Simulation summary

| crystal | symmetry | case | method | remark | formation energy from the elements [eV per atom] |
|---|---|---|---|---|---|
| NbMoSe4 | Cmm2 | - | HSE06 | doubtful: it includes the strain energy of another functional's geometry | -0.85 |
| rhombohedral TiSn2S3Se3 | R3 | - | rev-vdW-DF2 | - | -0.65 |
| rhombohedral Sn3Si4Ge7 | R3m | ordered, space group R3m, 29% unlike pairs | LAK | - | 0.11 |
| ScMnNS | P4/mmm | - | LDA | - | -1.07 |
| triclinic AuHO | P-1 | - | RPA@r2SCAN | doubtful: it includes the strain energy of another functional's geometry | 0.39 |
| monoclinic Sc3SiSe2 | C2/m | C2/m-ordered | MACE-MPA-0 (machine-learned potential) | - | -1.37 |
| monoclinic NbWGe2Si2 | C2/m | - | PET-OMAD-S (machine-learned potential) | - | -0.35 |
| HgZn4S3Se2 | Imm2 | - | r2SCAN | - | -0.78 |
| trigonal GeF2O3S2 | P3121 | - | SevenNet-0 (machine-learned potential) | doubtful: it includes the strain energy of another functional's geometry | -1.15 |
| Na2TlCl5 | I4mm | - | HSE06 | - | -1.27 |
| CdSn4Se5 | I4/mmm | - | WC | doubtful: it includes the strain energy of another functional's geometry | -0.45 |
| monoclinic AlB3NP3 | Pm | - | r2SCAN | - | -0.20 |
| tetragonal K2SnI6 | P4/mnc | - | LDA | doubtful: it includes the strain energy of another functional's geometry | -1.17 |
| tetragonal FePt6Ni | P4/mmm | - | PBEsol | - | -0.12 |
| tetragonal La3RhSe2 | I4/mmm | - | PBEsol | - | -1.50 |
| KHCl2 | R-3m | - | r2SCAN+rVV10 | - | -1.43 |
| hexagonal CsLaTe2 | P63/mmc | - | MACE-MPA-0 (machine-learned potential) | - | -1.53 |
| Si2C3 | Imma | - | rVV10 | - | 0.45 |
| trigonal PbSrSc4O8 | P-31m | - | r2SCAN | - | -3.11 |
| cubic SmPd3B | Pm-3m | - | r2SCAN | - | -0.52 |
| tetragonal ordered Cd0.4Hg0.4Zn0.2Se | I-4m2 | - | LDA | doubtful: it includes the strain energy of another functional's geometry | -0.39 |
| Hg2Sn2STe3 | Pmmm | - | MS2 | doubtful: it includes the strain energy of another functional's geometry | -0.19 |
| trigonal ordered Ga0.75Al0.25Se0.75S0.25 | P3m1 | - | LDA | doubtful: it includes the strain energy of another functional's geometry | -0.62 |
| tetragonal RaFe2Bi2 | I4/mmm | - | HSE06 | doubtful: it includes the strain energy of another functional's geometry | -0.07 |
| Mn3Cu2IrSi6 | C2/m | - | LDA | doubtful: it includes the strain energy of another functional's geometry | -0.22 |
| orthorhombic Cd2GeSe4 | Aem2 | - | LDA | doubtful: it includes the strain energy of another functional's geometry | -0.32 |
| triclinic C6Cl4F8N2O6 | P-1 | - | vdW-DF | doubtful: it includes the strain energy of another functional's geometry | -0.74 |
| rhombohedral ordered Hf0.25Ti0.75O2 | R-3m | - | PBEsol | - | -3.02 |
| rhombohedral Zr2Mo2C3N | R-3m | - | SCAN+rVV10 | - | -0.54 |
| orthorhombic Ta6WMo5 | Immm | - | MACE-MPA-0 (machine-learned potential) | - | -0.18 |
| cubic Ru2NiAl | Fm-3m | - | PET-OMat-S (machine-learned potential) | - | -0.16 |
| tetragonal K2GeBr4 | I4/mmm | - | r2SCAN | - | -1.46 |